* Sm2ReC2 (space group Pnma, orthorhombic): r²SCAN unscreened plasma energy of free electrons 2.42 eV, least unscreened plasma energy over polarisations 2.05 eV, lowest plasmon 15.86 eV, sunlight absorbed by an opaque piece 53 %, daylight through a 10 nm film 31 %, width of hyperbolic range 0.00 eV
* Sc2ZrRu (space group Immm, orthorhombic): r²SCAN unscreened plasma energy of free electrons 3.99 eV, least unscreened plasma energy over polarisations 3.55 eV, lowest plasmon 9.09 eV, sunlight absorbed by an opaque piece 46 %, daylight through a 10 nm film 23 %, width of hyperbolic range 0.00 eV
* BaAuGa (space group P213, cubic): r²SCAN unscreened plasma energy of free electrons 1.94 eV, lowest plasmon 9.31 eV, plasmonic quality −ε1/ε2 at 633 nm 0.05, sunlight absorbed by an opaque piece 46 %, daylight through a 10 nm film 30 %, mean interband ε2 from 800 to 2500 nm 29
* Zr2Zn2InGa (space group P-6m2, hexagonal): r²SCAN unscreened plasma energy of free electrons 3.23 eV, least unscreened plasma energy over polarisations 2.42 eV, lowest plasmon 14.86 eV, sunlight absorbed by an opaque piece 48 %, daylight through a 10 nm film 28 %, width of hyperbolic range 0.00 eV
* Ba3Pt2Au3 (space group Cmcm, orthorhombic): r²SCAN unscreened plasma energy of free electrons 2.30 eV, least unscreened plasma energy over polarisations 1.53 eV, lowest plasmon 8.04 eV, sunlight absorbed by an opaque piece 56 %, daylight through a 10 nm film 39 %, width of hyperbolic range 0.00 eV
* Co2FeSi (space group P4/mmm, tetragonal): r²SCAN unscreened plasma energy of free electrons 5.24 eV, least unscreened plasma energy over polarisations 5.19 eV, lowest plasmon 19.66 eV, sunlight absorbed by an opaque piece 46 %, daylight through a 10 nm film 17 %, width of hyperbolic range 0.00 eV
* La3PTe2 (space group Immm, orthorhombic): r²SCAN+rVV10 unscreened plasma energy of free electrons 3.90 eV, least unscreened plasma energy over polarisations 2.91 eV, lowest plasmon 1.53 eV, width of clear window above plasmon 0.00 eV, sunlight absorbed by an opaque piece 61 %, daylight through a 10 nm film 71 %
* TiVMnN (space group I4mm, tetragonal): r²SCAN unscreened plasma energy of free electrons 3.55 eV, least unscreened plasma energy over polarisations 2.44 eV, lowest plasmon 11.95 eV, sunlight absorbed by an opaque piece 47 %, daylight through a 10 nm film 22 %, width of hyperbolic range 0.03 eV
* BaNiPdGe2 (space group I-4m2): r²SCAN unscreened plasma energy of free electrons 4.63 eV, least unscreened plasma energy over polarisations 3.41 eV, lowest plasmon 11.91 eV, plasmonic quality −ε1/ε2 at 633 nm 0.49, sunlight absorbed by an opaque piece 45 %, daylight through a 10 nm film 43 %
* Mg5Ag3 (space group I4/mcm): r²SCAN unscreened plasma energy of free electrons 4.83 eV, least unscreened plasma energy over polarisations 4.77 eV, lowest plasmon 9.99 eV, plasmonic quality −ε1/ε2 at 633 nm 1.7, sunlight absorbed by an opaque piece 18 %, daylight through a 10 nm film 20 %
* Ba2CaPt2 (space group Immm, orthorhombic): r²SCAN unscreened plasma energy of free electrons 3.24 eV, least unscreened plasma energy over polarisations 2.70 eV, lowest plasmon 6.30 eV, plasmonic quality −ε1/ε2 at 633 nm 0.07, sunlight absorbed by an opaque piece 54 %, daylight through a 10 nm film 44 %
* Pd5AuP (space group P4/mmm, tetragonal): r²SCAN unscreened plasma energy of free electrons 5.31 eV, least unscreened plasma energy over polarisations 4.46 eV, plasmonic quality −ε1/ε2 at 633 nm 0.24, sunlight absorbed by an opaque piece 38 %, daylight through a 10 nm film 27 %, width of hyperbolic range 0.00 eV
* AgPoBr4 (space group Cccm, orthorhombic): r²SCAN+rVV10 unscreened plasma energy of free electrons 4.16 eV, least unscreened plasma energy over polarisations 0.24 eV, lowest plasmon 3.23 eV, width of clear window above plasmon 0.00 eV, plasmonic quality −ε1/ε2 at 633 nm 0.23, sunlight absorbed by an opaque piece 50 %
* BaRh3B2 (space group P6/mmm, hexagonal): r²SCAN unscreened plasma energy of free electrons 3.69 eV, least unscreened plasma energy over polarisations 3.25 eV, lowest plasmon 11.96 eV, plasmonic quality −ε1/ε2 at 633 nm 0.03, sunlight absorbed by an opaque piece 49 %, daylight through a 10 nm film 30 %
* Zr5W (space group Cm): r²SCAN unscreened plasma energy of free electrons 3.68 eV, least unscreened plasma energy over polarisations 3.09 eV, lowest plasmon 17.09 eV, plasmonic quality −ε1/ε2 at 633 nm 0.15, sunlight absorbed by an opaque piece 38 %, daylight through a 10 nm film 24 %
* CuZn7 (space group Fm-3m): r²SCAN unscreened plasma energy of free electrons 9.63 eV, lowest plasmon 12.07 eV, plasmonic quality −ε1/ε2 at 633 nm 2.5, sunlight absorbed by an opaque piece 13 %, daylight through a 10 nm film 18 %, mean interband ε2 from 800 to 2500 nm 44